crystal, case, method, remark, segregation energy relative to the film center (negative = favorable) [eV per Si]
a free-standing (-111) film of 6 cation layers cut from monoclinic (P21/c) Hf0.5Zr0.5O2, "Hf and Zr in alternate planes, with 2 H2O taken up on each face, doped with 1 Si for Hf per 44 Å² cell, dopants in the outermost cation layer at the face with the higher vacuum level before doping", LDA on r²SCAN+rVV10 geometries, the same calculation in r2SCAN+rVV10 missed its lab check; includes a lasting rearrangement of the host, -1.571
freestanding (110)-oriented rutile GeO2 (P42/mnm) film 6 cation layers thick, "bare 2×1 supercell of 36 Å² with 1 Si substituting for Ge, dopants in cation layer 2 from the surface", r²SCAN on r²SCAN+rVV10 geometries, the same calculation in r2SCAN+rVV10 missed its lab check, -0.057
a free-standing (001) film of 6 cation layers cut from antipolar orthorhombic (Pbca) HfO2, "indexed on a 10.0 × 5.2 × 5.0 Å cell, bare, doped with 1 Si for Hf per 52 Å² cell, dopants in the outermost cation layer", PBEsol on r²SCAN+rVV10 geometries, the same calculation in r2SCAN+rVV10 missed its lab check, -2.352